Formula	Space group	Case	measured	Theory	Remark	Bulk modulus [GPa]
Hf2GeAs3	P-4m2	-	-	PET-MAD-S 1.6 (machine-learned potential)	-	102
Li1 Pt1 V1 Zn1	F-43m, cubic	-	-	DFT (r2SCAN)	-	156
Al1 Ni12 P3	P4/mmm, tetragonal	-	-	DFT-PBEsol	-	227
Pd4 V5 W3	Imm2, orthorhombic	-	-	DFT-PBEsol	-	231
Mg2 S1 Se1 Te3 Zn3	C2221, orthorhombic	-	-	PET-OMAD-S+D3(BJ) (machine-learned potential)	-	53
Ba1 Cl1 Pb1	R-3m, rhombohedral	-	-	vdW-DF3-opt1	-	34
4H-SiC	P63mc	-	bulk modulus = 220 GPa (4H, 300 K)	GFN1-xTB (tight binding)	-	204
Rb1 S1 Sc1 Se1	R3m, rhombohedral	at the lattice parameters of KScSSe	-	DFT-PBEsol	-	61
La1 O1 P1 Zn1	R-3m, rhombohedral	-	-	MACE-MPA-0 (machine-learned potential)	-	104
As1 Cu1 Zr3	Cmcm, orthorhombic	-	-	DFT-PBEsol	-	115
LiBaSrO6At	F-43m	-	-	DFT-PBEsol	-	85
Al1 Cd1 Pd2 Sr1	I-4m2, tetragonal	-	-	hybrid DFT (HSE06)	-	70
Co1 Ni5 Pd3 Pt1	Pmm2, orthorhombic	-	-	MACE-MPA-0 (machine-learned potential)	-	191
CsGdSeS	P2/m	-	-	DFT-PBEsol	-	40
P1 Rb1 Zn1	P-6m2, hexagonal	-	-	hybrid DFT (HSE06)	-	38
Ge1 Ir1 Mo1 Re1	F-43m, cubic	at the lattice parameters of MoMnIrGe	-	DFT (r2SCAN)	-	341
Hf1 Si1	P63/mmc, hexagonal	-	-	DFT (r2SCAN)	-	94
F6 Na2 Ti1	P-31m, trigonal	-	-	PET-MAD-S 1.6 (machine-learned potential)	-	50
Au1 Ti4	Fmmm, orthorhombic	-	-	PET-OMat-S (machine-learned potential)	-	110
As1 Lu1 O3	R3m, rhombohedral	-	-	MACE-MPA-0 (machine-learned potential)	-	79
Si1 Ti1 Zr1	Pnma, orthorhombic	-	-	MACE-MPA-0 (machine-learned potential)	-	134
La2 O6 Sn1 Sr1	R3, rhombohedral	-	-	MACE-MPA-0 (machine-learned potential)	-	101
As2 Au1 Cu1 Sr4	P4/mmm, tetragonal	-	-	MACE-MPA-0 (machine-learned potential)	-	34
Cu6 S5 Se1	C222, orthorhombic	-	-	PET-OMat-S (machine-learned potential)	-	84
La1 O6 Sn2 Ta1	R-3, rhombohedral	-	-	DFT (r2SCAN)	-	72
Cu1 Ir1 Sc2	Fm-3m, cubic	-	-	optB86b-vdW	-	134
Ni1 Sn2 U1	P4/nmm, tetragonal	-	-	DFT-PBEsol	not the ground state	93
N4 Ti1 W1 Zr2	C2/m, monoclinic	-	-	PET-OMat-S (machine-learned potential)	-	275
Cd4Hg4Se7Te	Pmm2	-	-	Stillinger-Weber (force field)	-	51
La3Ni2N6	I4/mmm	-	-	PET-MAD-S 1.6 (machine-learned potential)	not the ground state	143
Mg1 Na2 Sn1 Te4	I-4, tetragonal	-	-	PET-OMat-S (machine-learned potential)	doubtful: it relaxed to a cell whose proportions differ from the given one's by over 8%	20
Al1 Cu1 Pd2	P4/mmm, tetragonal	-	-	EAM (force field)	doubtful: it relaxed to a cell whose proportions differ from the given one's by over 8%	138